Calculated properties

LiNi2Si (Fm-3m)
functional: DFT (PBEsol)
remark: not checked against measurements
squared Drude plasma energy: 48.4 eV²

zinc-blende Ge0.5Si0.5, interstitial magnesium atom (Mg_i), with the pure elements as reservoirs
functional: rev-vdW-DF2 with HSE06 band edges
remark: a lower state may be missing; not checked against measurements
formation energy with Fermi level in mid gap: 2.12 eV
most stable charge with Fermi level in mid gap: 2 e

AlSb (F-43m), B on Al's site, neutral, 1e20 defects/cm³
functional: PBEsol (partly with r2SCAN force constants) + T-matrix and Boltzmann transport
remark: the same calculation in r2SCAN missed its lab check
lattice thermal conductivity at 300 K (free paths limited by boundaries to 20 nm): 3.83 W/(m K)
lattice thermal conductivity at 300 K (free paths limited by boundaries to 100 nm): 7.94 W/(m K)
lattice thermal conductivity at 300 K (free paths limited by boundaries to 1000 nm): 16.1 W/(m K)

gaseous GeH2(GeH3), name: (germyl)dihydridogermanium
functional: ωB97X-D3(BJ)
Ge-H distance (center to ligand): 1.540 Å
Ge-Ge distance: 2.400 Å
Ge-Ge-H angle (at the central atom): 113 degrees
H-Ge-H angle (at the central atom): 109 degrees

In-Ga-Zn oxide (amorphous, 3:2:1 metal atomic ratio), O vacancy (charge +1; the missing O was bonded to 3 In; nearest metals In at 2.1 Å, In at 2.2 Å, In at 2.3 Å, Ga at 3.0 Å and Ga at 3.4 Å)
functional: HSE06 on r2SCAN geometries
remark: not checked against measurements; a learned potential made the glass; it may ionize in a larger cell; this form is never the stable one in HSE06
standard deviation of the whole ESR pattern from In, Ga and H hyperfine splittings: 275.8 mT
standard deviation of the whole ESR pattern from In, Ga and H hyperfine splittings (without the nucleus that adds most): 40.0 mT
participation ratio of the spin (as a share of a cell of about 170 atoms): 0.048

magnesium oxide (MgO) (Fm-3m, no. 225), zinc replacing magnesium (ZnMg), neutral, 1e20 defects/cm³
functional: HSE06 (partly with r2SCAN force constants) + T-matrix and Boltzmann transport
remark: the same calculation in r2SCAN missed its lab check
lattice thermal conductivity at 200 K: 70.2 W/(m K)
lattice thermal conductivity at 400 K: 34.8 W/(m K)
lattice thermal conductivity at 600 K: 22.3 W/(m K)

PCl3 on the bare (101) surface of anatase TiO2, coverage 0.86 per nm², intact
functional: r2SCAN+rVV10
remark: at best metastable, as a reacted form is lower in r2SCAN+rVV10
shortest bond from adsorbate Cl to surface Ti: 2.95 Å
largest change in P-Cl bond length on adsorption: 0.035 Å

bare Ru(0001) versus amorphous SiO2 with 4.1 OH per nm², initial uptake of RuO4 after the inhibitor CF3COOH (100 Pa; a full layer wherever it stays), precursor at 10 Pa
functional: transition-state theory on r2SCAN+rVV10 (no better than guessing on published processes)
remark: this method missed its lab check on sticking probabilities; first steps on ideal surfaces, not a film's selectivity; one patch of a glass that a learned potential made; the limits are for a further step that takes 1 s or no time; the slab has a lower form; this approach missed its lab check on selectivity
lower limit of log10 of the uptake rate on Ru(0001) over that on SiO2 (150 °C): -20.9
upper limit of log10 of the uptake rate on Ru(0001) over that on SiO2 (150 °C): -8.8

low-density a-InGaZnO4 (ρ = 5.53 g/cm³), O atom (bonded to 1 In, 1 Ga and 1 Zn; 3.73 Å from the defect) at interstitial H (charge +1; as a hydroxyl; nearest metals Zn at 2.3 Å, Ga at 2.5 Å, In at 2.6 Å, Zn at 2.8 Å and In at 2.9 Å)
functional: r2SCAN meta-GGA
remark: not checked against measurements; a learned potential made the glass; without the cell's charged background, about 0.2 eV higher per unit of positive charge; with the core hole its sign may differ
initial-state O 1s binding-energy shift (relative to its element's mean in the defect-free film): -0.19 eV
initial-state O 1s binding-energy shift (relative to the same atom without the defect): 0.05 eV

a-Si3N4 slab terminated by NH2 (4.3 nm⁻²) and NH (4.3 nm⁻²), reaction NH2* + PhSH → SPh* + NH3 (PhSH = benzenethiol), 1.16 nm² cell, gas at 10 Pa
functional: transition-state theory on rev-vdW-DF2//r2SCAN+rVV10
remark: this method missed its lab check on sticking probabilities; a lower path may exist; its edge-sharing tetrahedra may be unusually reactive; one patch of a glass that a learned potential made; the slab has a lower form
log10 of the net rate per site in s⁻¹, ignoring competing reactions (150 °C): -4.7
log10 of the net rate per site in s⁻¹, ignoring competing reactions (250 °C): -4.0
log10 of the net rate per site in s⁻¹, ignoring competing reactions (350 °C): -3.5
log10 of the net rate per site in s⁻¹, ignoring competing reactions (450 °C): -3.1

Ge-doped tetragonal ZrO2 (P42/nmc) with 18.8% of the cation sites substituted, stress-free, one quasi-random Zr26Ge6O64 cell
functional: DFT-LDA
remark: not checked against measurements
shortest edge of the pseudocubic cell: 4.981 Å
middle edge of the pseudocubic cell: 4.981 Å
longest edge of the pseudocubic cell: 5.155 Å

In-Ga-Zn oxide (amorphous, 5:1:3 metal atomic ratio), In atom (bonded to 5 O and 1 H; to 6 O without the defect; 1.98 Å from the defect) at an O vacancy holding one H (charge +1; as H on metal; the missing O was bonded to 2 In, 1 Ga and 1 Zn; nearest metals In at 2.0 Å, In at 2.2 Å, Zn at 2.5 Å, Ga at 2.8 Å and Zn at 3.6 Å)
functional: LAK on r2SCAN geometries
remark: such values missed their lab check, which had only other elements; a learned potential made the glass; the structure isn't a minimum in HSE06
quadrupole coupling C_Q of ¹¹⁵In: -146 MHz

gas-phase reaction Ru(PF3)4 → Ru(PF3)3 + PF3
functional: a collision-limit estimate on PBE0-D3(BJ)
remark: not checked against measurements; a ground state's spin is unsure
log10 of an upper bound on the high-pressure rate constant in s⁻¹ (200 °C): -1.5
log10 of an upper bound on the high-pressure rate constant in s⁻¹ (300 °C): 2.1
log10 of an upper bound on the high-pressure rate constant in s⁻¹ (400 °C): 4.6

the aqueous cleavage of the Ti-O bond of Ti(OH)2F-OTi(OH)3 (a cluster model of TiO2) by HF with H3O⁺, 3 further explicit waters, etchant at 1 mol/L, its parts already together, a path on which the metal first binds the new group
functional: r2SCAN-D4/SMD//B3LYP-D4
remark: this method missed its lab check; the metal has fewer neighbors than in many solids, so may react far more easily than its film; the metal may hold too few waters; ωB97M-V's barriers on metals are below measured ones; forms with a further bridge, which can be much lower, were left out
Gibbs energy barrier at 25 °C (largest rise from the reactants or any minimum reached first): 55.5 kJ/mol
log10 of the Eyring rate per bond in s⁻¹ (25 °C, 1 mol/L of preassociated etchant): 3.1

SiBrCl on Si-terminated hexagonal MoSi2(10-11)
functional: rev-vdW-DF2
remark: some starts fell apart, so it may be short-lived
shortest bond from adsorbate Si to surface Si: 2.42 Å
shortest bond from adsorbate Si to surface Mo: 2.50 Å
Cl-Si bond length within the adsorbate: 2.09 Å
Si-Br bond length within the adsorbate: 2.28 Å

m-zirconia, osmium replacing zirconium (OsZr), net spin 0 μB at charge -2 and 1 μB at charge -3, in a metastable form at charge -2
functional: r2SCAN meta-GGA
remark: a lower electronic state was found; one charge is never the lowest (negative U); such values missed their lab check
emission width at 0 K (electron capture at charge -2): 0.48 eV

P-decorated Σ5 (310)[001] symmetric tilt GB in face-centred cubic Cu, 1.24 solute atoms per nm²
functional: DFT (PBEsol)
remark: the same calculation in r2SCAN missed its lab check
segregation energy from its most stable site in bulk Cu (negative if bound) (most stable site): -0.71 eV

gaseous ZrF3, name: zirconium trifluoride
functional: ωB97M-V//ωB97X-D3(BJ)
remark: not checked against measurements
adiabatic ionization energy: 7.88 eV
vertical electron affinity: 0.96 eV
adiabatic electron affinity: 1.01 eV
anion vertical detachment energy: 1.06 eV

clean TiN(100) slab, surface Ti atom (bonded to 5 N and H; 0.1 Å below the adsorbate-free surface's top heavy atom) beside intact adsorbed SiHMe3, coverage 0.86 per nm²
functional: RPBE ΔSCF on r2SCAN+rVV10 geometries
remark: its lab check passed, but had no case like this; its calibration, in a metal, may not carry over
core-level Ti 2p3/2 binding energy (from the Fermi level, calibrated to one measured line): 454.78 eV

short-circuited VN/o-Hf0.5Zr0.5O2/VN heterostructure (polar Pca2_1 phase, N-terminated electrodes, all layers (111)-oriented), 6 cation planes thick, ordered alloy, rock-salt VN strained to fit the film, abrupt single-domain model, polarization counted from cubic fluorite, at the interface that the polarization points toward
functional: r2SCAN+rVV10
remark: not checked against measurements; the electrode is strained by up to 6.9%; an electrode reconstructed
areal density of contacts from the film's O to the electrode's V: 4.4 per nm²
shortest length of contacts from the film's O to the electrode's V: 1.89 Å
mean length of contacts from the film's O to the electrode's V: 1.90 Å
areal density of contacts from the film's Hf to the electrode's N: 2.2 per nm²
shortest length of contacts from the film's Hf to the electrode's N: 2.20 Å
mean length of contacts from the film's Hf to the electrode's N: 2.20 Å

clean NiSi(010) facet (space group No. 62 in the Pnma setting, shortest lattice vector b), reaction [C4H9S]* + HfCl4 → Cl* + [C4H9S]HfCl3* at a full inhibitor layer of butanethiol (bound by BuSH → C4H9S* + H*; 4.4 per nm²), 1.13 nm² cell, gas at 10 Pa
functional: transition-state theory on rev-vdW-DF2//r2SCAN+rVV10
remark: not checked against measurements; other bonds change too; the product can fall back, so it assumes a further step that takes 1 s; the slab has a lower form; with estimated vibrations
log10 of the net rate per site in s⁻¹, ignoring competing reactions (150 °C): -6.7
log10 of the net rate per site in s⁻¹, ignoring competing reactions (250 °C): -7.9
log10 of the net rate per site in s⁻¹, ignoring competing reactions (350 °C): -8.8

gas-phase reaction e + SbOF2 → SbOF + F⁺ + 2e
functional: B2GP-PLYP-D3(BJ)//ωB97X-D3(BJ)
remark: not checked against measurements
thermochemical threshold energy at 0 K: 20.17 eV

Cd3 Y1 (Fm-3m, no. 225)
functional: RPBE + Boltzmann transport with electron-phonon scattering
remark: the same calculation in r2SCAN missed its lab check
phonon-limited resistivity at 295 K: 16.5 μΩ cm
electron mean free path at 295 K, as ρλ over the phonon-limited resistivity: 9.58 nm

zinc-blende ZnSe, interstitial nitrogen atom (N_i), in the growth that favours it most, with chemical potentials relative to the elements of -1.03 eV for N
functional: r2SCAN with HSE06 band edges
remark: a lower state may be missing; not checked against measurements
formation energy with Fermi level at valence band top (charge +1): 4.08 eV
formation energy with Fermi level at valence band top (charge 0): 4.78 eV
formation energy with Fermi level at valence band top (charge -1): 6.62 eV
formation energy with Fermi level at valence band top (charge -2): 9.49 eV
formation energy with Fermi level in mid gap: 4.78 eV

perovskite BaTiO3 supercell of 8 formula units with 2 Ti replaced by Ga and 1 O removed, lowest arrangement found, stress-free, space group P4mm, pseudocubic axes a ≤ b ≤ c
functional: DFT (PBEsol)
remark: not checked against measurements
lattice constant a: 3.940 Å
lattice constant b: 3.940 Å
lattice constant c: 4.076 Å
volume per formula unit: 63.29 Å³
mean bond angle at the anions that join octahedra: 173.4 degrees

cleavage of the Ga–P bond by aqueous OH⁻ in the Ga(OH)2(H2O)-PH2 cluster model of GaP, 2 further explicit waters, etchant at 1 mol/L, hydrolysis
functional: B3LYP-D4/C-PCM
remark: this method missed its lab check; the metal has fewer neighbors than in many solids, so may react far more easily than its film; the metal may hold too few waters; ωB97M-V's barriers on metals are below measured ones
Gibbs energy rise at 25 °C (between the two points that set ωB97M-V's barrier): 111.6 kJ/mol

single lithium adatom on suspended monolayer TaS2 (1H polytype) without defects, where it lands
functional: rev-vdW-DF2
Bader charge of Li: 0.90 e
Hirshfeld moment of Li: 0.00 μB
net spin moment: 0 μB
shortest Li-S distance: 2.41 Å
shortest Li-Ta distance: 3.06 Å

isolated S⁰–In⁰ atom pair, lowest electronic state found, relative to the separate atoms
functional: scalar-relativistic CCSD(T)
remark: not checked against measurements; the basis may hold a barely bound electron too tightly
interaction energy (0.45 Å apart): 1940.2 eV

I3 La4 Si4 (C2/m, no. 12), r2SCAN structure, axes b < c < a
functional: r2SCAN meta-GGA
remark: without dispersion, so weakly bound layers or chains may lie too far apart
product ρλ of resistivity and mean free path (constant mean free path, from the conductivity's mean over directions): 76.2 ×10⁻¹⁶ Ω m²

monoclinic gallium oxide, hydrogen replacing oxygen (HO), threefold (two tetrahedral Ga neighbors) O site, charge +1, no free-carrier scattering, 1e20 defects/cm³
functional: PBEsol (partly with r2SCAN force constants) + T-matrix and Boltzmann transport
remark: the same calculation in r2SCAN missed its lab check on dopants that give free carriers; the defect's scattering is probably a little low; the longest shear waves are probably too slow
mean phonon-defect scattering rate (1 THz): 0.21 ns⁻¹

the gas-phase reaction Ta(NtBu)(NH2)3 → Ta(NtBu)(NH2)2 + NH2
functional: ωB97M-V//PBE0-D3(BJ)
remark: not checked against measurements
bond dissociation enthalpy at 298 K: 427.1 kJ/mol
Gibbs energy of reaction at 298 K and 1 bar: 375 kJ/mol
Gibbs energy of reaction at 500 K and 1 bar: 340 kJ/mol
Gibbs energy of reaction at 700 K and 1 bar: 307 kJ/mol

an extra H atom in amorphous Ta4N5, mean over cells, without zero-point energy
functional: r2SCAN meta-GGA
remark: not checked against measurements; a learned potential made the glass
solution energy at the most stable site (per atom, from H2 gas): -0.35 eV